Task: estimate the HSE06 ΔSCF on r²SCAN+rVV10 geometries result for a C atom (in a molecule with no bond to the surface; bonded to 3 H and N; one of 6 alike) of intact adsorbed HfCp(NMe2)3 on amorphous SiO<sub>2</sub> surface with OH at an areal density of 4.1 nm⁻² (coverage = 0.69/nm2) (remark: not checked against measurements; one small patch, and a learned potential made the glass; the surface is metastable, as it has a lower form; at best metastable, as a reacted form is lower).
Answer: BE(C 1s) − BE(C 1s of C bound to 3 H and one N in gas-phase HfCp(NMe2)3) 0.15 eV